Formula	Space group	Case	Theory	Remark	Result
CdAsP	Pna2_1	temperature: 300	HSE	-	lattice thermal conductivity along the most conductive direction at room temperature from the Boltzmann transport equation with HSE06 7.62 W/m·K; mean lattice contribution to the thermal conductivity at room temperature with all elements monoisotopic (Boltzmann equation, HSE06) 7.15 W/m·K; relative contribution of four-phonon processes to the scattering of heat-carrying modes at room temperature, from the Boltzmann transport equation with HSE06 8.3 %; phonon MFP at 50% of cumulative κ_L at room temperature from the HSE06 Boltzmann transport equation 275.9 nm; BTE-calculated a-axis lattice thermal conductivity κ_L at room temperature at the HSE06 level 7.30 W/m·K; HSE06-BTE κ_l ∥ b at room temperature 6.28 W/m·K
titanium aluminum nitride Ti4AlN2	Cmcm	-	r2SCAN with the coupling to phonons	-	linear specific heat coefficient at the r2SCAN level 10.61 mJ/(mol K²)
TlFe2Cl6	P-31m	-	r²SCAN	the magnetic order is undecided	net spin moment 0.00 μB per atom
Os2Sn3 intermetallic	Pbcn	-	MPB, on r2SCAN with the gap of HSE06	the shortest wavelength that was tried	shortest anomalous-dispersion wavelength λ_min of a waveguide 2011 nm
beta-lithium metagallate	-	-	r2SCAN+rVV10	-	formation energy -2.25 eV per atom
Tl2CdSnTe4	I-42m	-	r2SCAN+rVV10	-	formation energy -0.38 eV per atom
ytterbium dibromide	Pnnm	-	HSE	-	theoretical electronic band gap 3.14 eV
alpha-zinc pyrovanadate	C2/c	-	DD-r2SCANH with spin-orbit coupling	-	theoretical electronic band gap 4.98 eV
AlScCO	P6_3mc	-	phonons at Γ and the response to a field (r2SCAN)	-	AMSET input static dielectric constant ε_0 19.1; effective polar optical phonon energy 81 meV
InSbTe	Pnma	-	r2SCAN+rVV10	-	shear modulus G 16 GPa; E 39 GPa
In2GeTe	I-42d	-	HSEsol	-	theoretical smallest direct gap 0.49 eV; theoretical E_g (with SOC) 0.29 eV; density 5.64 g cm⁻³; signed distance to the hull of all other phases (positive above) 15 meV per atom
Sr2Cu2CoO2Se2	I4/mmm	-	HSE	-	theoretical electronic band gap 2.32 eV